According to DFT (r2SCAN), cubic Ru [Fm-3m, no. 225] (shear plane (110), shear direction [1-10], remaining stresses zero) has a strain normal to the plane (at 1.4% shear strain) of 0.0 %, a strain normal to the plane (at 3.5% shear strain) of 0.0 %, a strain normal to the plane (at 7% shear strain) of 0.0 % and a strain normal to the plane (at 10.5% shear strain) of 0.1 %. At the DFT (r2SCAN) level, an ordered alloy with Sn on 1 of 8 In sites in InP [F-43m, no. 216] (electrically neutral F-43m cell of In7SnP8, shear loading along [11-2] on (111), fully relaxed apart from the imposed shear) shows a strain normal to the plane (at 1.4% shear strain) of 0.0 %, a strain normal to the plane (at 3.5% shear strain) of 0.1 %, a strain normal to the plane (at 7% shear strain) of 0.5 %, a strain normal to the plane (at 10.5% shear strain) of 0.6 %, a strain normal to the plane (at 14% shear strain) of 0.7 % and a strain normal to the plane (at 17.5% shear strain) of 0.5 %.